At the HSE06 on r2SCAN+rVV10 geometries level, Al₀.₇₅Sc₀.₂₅N in the flat-layer P6_3/mmc-type hexagonal structure (planarity imposed), cation sites 6.25% occupied by Si and 2.08% vacant for charge neutrality (epitaxial constraint: wurtzite-phase (0001), biaxial strain +3%, single quasirandom configuration, Al₃₂Sc₁₂Si₃N₄₈) (remark: not checked against measurements) shows a total energy difference with respect to the wurtzite-phase film of 121.0 meV per formula unit. According to HSE06 on r2SCAN+rVV10 geometries, zinc blende GaN with Zn on 37.5% of the cation sites and W on 12.5% of the cation sites (stress-free, one quasi-random Ga24Zn18W6N48 cell) (remark: this method missed its lab check) has a theoretical bandgap (counting any defect levels) of 1.42 eV. According to r2SCAN, an In atom (bonded to 5 O; to 6 O without the defect; 2.45 Å from the defect) at an O vacancy (charge +2; the missing O was bonded to 4 In; nearest metals In at 2.2 Å, In at 2.4 Å, In at 2.5 Å, In at 2.5 Å and In at 3.0 Å) in a-In–Ga–Zn–O with cation ratio In:Ga:Zn = 3:2:1 (remark: such values missed their lab check, which had only other elements; a learned potential made the glass) has a ¹¹⁵In nuclear quadrupole coupling constant (C_Q) of -257 MHz and an electric-field-gradient (EFG) asymmetry η of 0.54. According to ωB97X-D3(BJ), the pre-reactive complex for gas-phase ligand exchange between MoO₂(C₂H₅)Cl and Zn(C₂H₅)₂ to form MoO₂(C₂H₅)₂ and Zn(C₂H₅)Cl (spin-zero state) has a Mo–Cl distance (bond broken in the reaction) of 2.26 Å, a Mayer bond order (MBO) of the Mo–Cl bond cleaved during the reaction of 1.01, a Zn–C distance (bond broken in the reaction) of 1.97 Å, a Mayer bond order (MBO) of the Zn–C bond cleaved during the reaction of 0.95, a molybdenum–carbon distance for the bond that the reaction forms of 3.67 Å and a Mayer bond order of the Mo–C bond formed in the reaction of 0.00. At the DD-RSH-CAM level, palladium replacing lithium (PdLi) in LiNbO3-type LiTaO₃ (remark: less sure for a partly filled d or f shell) shows a transition level (+3/+1) above Ev of 2.74 eV, a transition level (+3/+1) below Ec of 3.80 eV, a donor level (+1/0) above Ev of 4.30 eV, a donor level (+1/0) below Ec of 2.24 eV, an acceptor level (0/-1) above Ev of 4.98 eV and an acceptor level (0/-1) below Ec of 1.56 eV. According to RPBE ΔSCF on r2SCAN+rVV10 geometries, a surface Si atom (bonded to Si and 4 Ti, and to Hf of the adsorbate; level with the adsorbate-free surface's top heavy atom; one of 2 alike) beside intact adsorbed Hf(NEtMe)4 on bare C54-TiSi2(001) (coverage 0.64 per nm²) (remark: its lab check passed, but had no case like this; the thin slab distorts; the surface is metastable, as it has a lower form) has a Si 2p3/2 core-level binding energy relative to EF (calibrated against one experimental peak) of 99.04 eV and a Si 2p3/2 core-level shift with respect to the substrate line of -0.04 eV. At the HISS level, a regular Si–O bond near the SiO₂/GaN(1-100) interface (1.3 Å into the amorphous SiO2 from interface 1, total charge 0, reaction: Si-O + HF → Si-F + H-O) (remark: one path at one site in one model; an end point may not be fully relaxed; not checked against measurements) shows a forward activation energy of 1.81 eV, an ETS − EFS of 0.79 eV and an energy difference between final and initial states, E_f − Ei of 1.02 eV. According to HSE06, charge-compensated Y/Ge co-doped polar orthorhombic HfO₂ (Pca2_1) with Y on 12.5% and Ge on 6.25% of cation sites and vacancies on 3.12% of O sites (fully relaxed, single Hf₂₆Y₄Ge₂O₆₂ SQS) (remark: not checked against measurements) has a theoretical bandgap (counting any defect levels) of 5.44 eV. According to PBEsol on HSE06 geometries, mercury replacing silicon (HgSi) in β-Si₃N₄ (charge -3, spin 1/2, about Cs symmetry, nucleus: N with 3 Si at 1.74 to 1.75 Å, 3.33 Å from the atom with the most spin, mean of 2 alike) (remark: this charge is never the stable one) has an isotropic hyperfine parameter A_iso of ¹⁴N of 3.11 MHz, a ¹⁴N dipolar HFCC A_dip (A∥ = A_iso + 2A_dip) of 0.87 MHz, a quadrupolar coupling constant CQ for nitrogen-14 of -2.26 MHz and a Voronoi atomic spin population ρ of 0.027 electrons. At the LAK on r2SCAN geometries level, nitrogen-doped CdTe (F-43m) with a dopant concentration of 4.5×10²⁰ atoms/cm³ (3.12% of the tellurium replaced) (without spin-orbit coupling, r2SCAN+rVV10 cell size and shape kept as before doping, periodically spaced neutral dopants) (remark: the same calculation in HSE06 missed its lab check) shows an upward shift of the absorption onset energy of -0.004 eV, a m*h,opt of 0.661 m_0 and an ωp (unscreened) of 0.970 eV. According to r2SCAN, fluorine at an interstitial site (Fᵢ) in diamond (C) (defect charge of -1) (remark: rough, as an atom is too loosely held to be harmonic) has an on-site spring constant k_min of fluorine in the most compliant direction of 4.8 eV/Å², an on-site IFC of F (intermediate axis) of 4.8 eV/Å² and an on-site force constant of F along the stiffest direction of 83.9 eV/Å². At the r2SCAN level, antimony replacing yttrium (SbY) in C-type Y₂O₃ (Y site with 6 O ligands, mean bond length 2.28 Å, net spin moment 0 μB when the charge is 0 and 1 μB when it is -1, metastable geometry at charge -1) (remark: one charge is never the lowest (negative U); such energies were too low in their lab check) shows a vertical optical ionization energy, electron to the conduction band, initial charge state -1 of 2.31 eV. At the RPBE on r2SCAN geometries level, Fe on Ti's site in RuTi in Pm-3m (rich limits set by the pure elements or spontaneous vacancies, ignoring other compounds) (remark: not checked against measurements) shows a dissolution energy of Fe from bulk Fe (Ru-rich) of 0.23 eV and a dissolution energy of Fe from bulk Fe (Ti-rich) of 1.72 eV. At the PBEsol on r2SCAN+rVV10 geometries level, a shorted capacitor of polar (Pca21) Hf0.5Zr0.5O2 (111) between Rh(111) electrodes (6 cation planes thick, ordered alloy, fcc Rh strained to fit the film, abrupt single-domain model, polarization counted from cubic fluorite, with 1/2 O added and 1/2 H added for each outermost cation at its top interface, polarized away from the top interface) (remark: not checked against measurements; includes any change in the interface's reconstruction) shows an interface hydroxylation energy vs. O₂ and H₂ at 0 K, without corrections of -2.37 eV per OH added. According to r2SCAN, phosphorus replacing oxygen (PO) in B4 ZnO (net spin moment: 0 μB for charge +7, 1 μB for charge +6) (remark: it has rearranged away from the named sites; the same atoms are lower as another defect; an unsure charge correction; one vibration describes it poorly; one charge would lose its carrier to a band; such values missed their lab check) has a HR factor, q = +7, starting at the q = +6 geometry of 57, an accepting-mode phonon energy ħΩ for charge state +7, along the +7/+6 configuration coordinate of 16 meV and an accepting-mode phonon energy ħΩ for charge state +6, along the +7/+6 configuration coordinate of 22 meV. According to r2SCAN+rVV10, Na/B co-substituted wurtzite ZnO with cation-site fractions of 8.33% Na and 8.33% B (fully relaxed, single Zn₄₀Na₄B₄O₄₈ SQS) (remark: not checked against measurements) has a k_t² of 12.3 %.